Computed values

Q: What does ωB97M-V//ωB97X-D3(BJ) give for the gas-phase protolysis Ru(EtCp)2 + N2H4 → Ru(NH2NH)(EtCp) + EtCpH (EtCpH: 1-ethylcyclopentadiene) (remark: this method missed its lab check on transition metals' reaction enthalpies)?
A: The enthalpy of reaction at 298 K is 236.5 kJ mol⁻¹, the Gibbs free energy change for the reaction at 100 °C and 1 bar is 220.0 kJ mol⁻¹, the Gibbs free energy change for the reaction at 200 °C and 1 bar is 215.7 kJ mol⁻¹, the Gibbs free energy change for the reaction at 300 °C and 1 bar is 211.5 kJ mol⁻¹ and the Gibbs free energy change for the reaction at 400 °C and 1 bar is 207.3 kJ mol⁻¹.

Task: estimate the scalar-relativistic Hartree-Fock result for an isolated neutral Ar–Tc atom pair (lowest potential curve found, separated-atom asymptote set to zero) (remark: not checked against measurements).
Answer: pair interaction energy at an interatomic distance of 2 Å 4.018 eV, pair interaction energy at an interatomic distance of 2.2 Å 2.325 eV, pair interaction energy at an interatomic distance of 2.4 Å 1.460 eV, pair interaction energy at an interatomic distance of 2.6 Å 0.972 eV, pair interaction energy at an interatomic distance of 2.8 Å 0.664 eV and pair interaction energy at an interatomic distance of 3 Å 0.454 eV

Q: What does r2SCAN on HSE06 geometries give for interstitial Y in diamond cubic Si (space group Fd-3m) (charge +2, spin 1/2, about C3v symmetry, nucleus: Si with 4 Si at 2.35 Å, 5.99 Å from the atom with the most spin, mean of 3 alike)?
A: The spin density integrated over the atom's Voronoi cell is 0.007 electrons.

Q: What does LAK on r2SCAN geometries give for a Zn atom (bonded to 4 O at 1.95 to 2.08 Å) in amorphous gallium zinc oxide with an atomic Ga:Zn ratio of 2:1 (non-defective cell, melt-quench realization 1) (remark: such values missed their lab check; a learned potential made the glass)?
A: The ⁶⁷Zn quadrupolar coupling constant C_Q is -10.9 MHz.

Q: What does B2GP-PLYP-D3(BJ)//ωB97X-D3(BJ) give for the electron-induced loss of a singly charged fluorine cation from gas-phase YF2 leaving neutral YF and 2 free electrons (remark: not checked against measurements)?
A: The thermochemical reaction threshold ΔE(0 K) is 23.63 eV.

Task: estimate the r2SCAN+rVV10 result for the reaction Ti* + 2 Al(CH3)3(g) → [2 Al in Ti's place, with 2 CH3 adsorbed]* + Ti(CH3)4(g) at a top Ti atom (originally bonded to 5 O) on adsorbate-free anatase TiO2(101) (1.55 nm² supercell) (remark: not checked against measurements; a state may be metastable).
Answer: energy of reaction for the conversion -1.47 eV

Q: What does r2SCAN+rVV10//rev-vdW-DF2 give for the surface reaction SiClOC(CH3)(CHC(CH3)(O))(ads) → acac(ads) + SiCl(ads) on MnP-type RhSi(011) with Si termination (lattice parameters b < a < c) (acac: acetylacetonate) (remark: the same calculation in rev-vdW-DF2 missed its lab check)?
A: The activation barrier relative to the adsorbed reactant is 1.56 eV.

Q: What does transition-state theory on rev-vdW-DF2//r2SCAN+rVV10 give for the reaction Mo(cht)(CO)3 → Mo(cht)(CO)2* + CO* (Mo(cht)(CO)3 = tricarbonyl(cycloheptatriene)molybdenum) at a full inhibitor layer of butanethiol (bound by BuSH → C4H9S* + ½ H2; 5.9 per nm²) on bare molybdenum(110) (cell footprint 1.54 nm², gas pressure set to 10 Pa) (remark: not checked against measurements; from a constrained structure, not a true saddle; the inhibitors move aside, over an unknown barrier; the top may be a constrained point on the way into the layer; with estimated vibrations)?
A: The log10(k/s⁻¹) from the adsorbed state at 250 °C is -48.4.